Calculated properties

DFT-PBEsol gives TaVS5 (Cmmm, #65) an enthalpy of formation of -0.41 eV atom⁻¹.

DFT-PBEsol gives W3CrO12 (P4/mmm) an enthalpy of formation of -1.93 eV atom⁻¹.

DFT-PBE predicts that TaNbS5 (P21/m, #11) has an enthalpy of formation of -0.77 eV atom⁻¹.

PBE+D3(BJ) gives ScTaBi2Cl2 (P2/m, #10) an enthalpy of formation of -0.61 eV atom⁻¹.

DFT-PBE gives In2CO (R3m, #160) an enthalpy of formation of -0.06 eV atom⁻¹.

DFT-PBE gives ordered PbI0.25Br1.75 (Cm, #8) (remark: doubtful: it includes the strain energy of another functional's geometry) an enthalpy of formation of -0.99 eV atom⁻¹.

DFT-PBEsol gives ZrTiPd2Si4 (Pm, #6) an enthalpy of formation of -0.59 eV atom⁻¹.

DFT-PBEsol predicts that RhCo2Ni (P4/mmm, #123) has an enthalpy of formation of 0.07 eV atom⁻¹.

DFT (LDA) gives CaCdIn10 (P6/mmm) an enthalpy of formation of 0.04 eV atom⁻¹.

DFT (LDA) gives YCoTeSe (P3m1, #156) an enthalpy of formation of -0.90 eV atom⁻¹.

DFT-r2SCAN predicts that SiO2 (P6422) has an enthalpy of formation of -3.05 eV atom⁻¹. When SiO2 (phase not stated) is measured, the formation enthalpy is -910.9 kJ/mol (298 K).

PBE+D3(BJ) gives titanium(IV) sulfide (P-3m1, #164) an enthalpy of formation of -1.41 eV atom⁻¹. In experiments on it, the formation enthalpy is -407.1 kJ/mol (A (low-temperature solid), 298 K).

r2SCAN+rVV10 gives PbGeSe2 (P4mm, #99) (remark: doubtful: it includes the strain energy of another functional's geometry) an enthalpy of formation of -0.21 eV atom⁻¹.

rSCAN gives sillimanite (Al2SiO5) (remark: doubtful: it includes the strain energy of another functional's geometry) an enthalpy of formation of -3.28 eV atom⁻¹. As measured, it has a formation enthalpy of -2586.1 kJ/mol (sillimanite, 298 K, assessed for consistency with phase equilibria).

DFT-PBEsol predicts that CuBiSe2 (R3m, #160) (remark: doubtful: it includes the strain energy of another functional's geometry) has an enthalpy of formation of -0.06 eV atom⁻¹. When CuBiSe2 (phase not stated) is measured, the formation enthalpy is -105.9 kJ/mol (298 K, EMF).

PET-MAD-S 1.6 (machine-learned potential) predicts that ScGa5N6 (P3m1, #156) has an enthalpy of formation of -0.85 eV atom⁻¹.

MACE-MPA-0 (machine-learned potential) gives HfTiFe2H2 (Amm2, #38) an enthalpy of formation of -0.28 eV atom⁻¹.

DFT-PBEsol gives a sheet of WMo3O12 an enthalpy of formation of -2.00 eV atom⁻¹.

DFT-PBE gives Pb2GeSiO8 (C2/m, #12) an enthalpy of formation of -1.32 eV atom⁻¹.

DFT-PBE predicts that HfV2O6 (C222, #21) has an enthalpy of formation of -2.63 eV atom⁻¹.

LAK predicts that BaSrHf2S6 (P-6m2, #187) (remark: doubtful: it includes the strain energy of another functional's geometry) has an enthalpy of formation of -2.00 eV atom⁻¹.

LAK predicts that ordered HfS0.5Se1.5 (C2, #5) (remark: doubtful: it includes the strain energy of another functional's geometry) has an enthalpy of formation of -1.28 eV atom⁻¹.

r2SCAN+D3(BJ) gives Ga2Al2NP3 (Pm, #6) (remark: doubtful: it includes the strain energy of another functional's geometry) an enthalpy of formation of -0.63 eV atom⁻¹.

DFT-r2SCAN predicts that WZrS2Se2 (Pm, #6) (remark: doubtful: it includes the strain energy of another functional's geometry) has an enthalpy of formation of -1.00 eV atom⁻¹.